formula, symmetry, system, method, result
Al4Zn2PdAg17, "I4mm, No. 107", -, DFT-LDA, mean density of states in a window of roughly ±0.4 eV centred on EF 0.310 states/eV per atom
GaPd2LaGe, "P4/nmm, No. 129", -, DFT (PBEsol), heat of formation -0.9 eV/atom
Pt3Co, "I4/mmm, No. 139", -, PBEsol+DMFT, maximum dynamically screened moment of a d shell in the paramagnetic state 1.655 μ_B; largest instantaneous d-shell magnetic moment 1.931 μ_B; quasiparticle mass enhancement 3.170
Al12Rh3Ir, "Imm2, No. 44", -, DFT (PBEsol), heat of formation -0.6 eV/atom
Ru2NiAgAl6, Amm2, -, r2SCAN+rVV10, mean density of states in a window of roughly ±0.4 eV centred on EF 0.179 states/eV per atom
PtTlAsO6, "P312, No. 149", "(11-20) face, 10.2 Å thick", DFT-LDA, valence band maximum below the vacuum level 7.1 eV
Ag2PdF5, "P-1, No. 2", "point defect V_{Ag}^{0}, 32-site supercell", HSE06 hybrid DFT, theoretical electronic gap between occupied and empty levels 0.000 eV
HfSe3, "P21/m, No. 11", "point defect Nb_{Se} (site 1 of 3), 1 out of 24", rVV10, mean density of states in a window of roughly ±0.4 eV centred on EF 0.226 states/eV per atom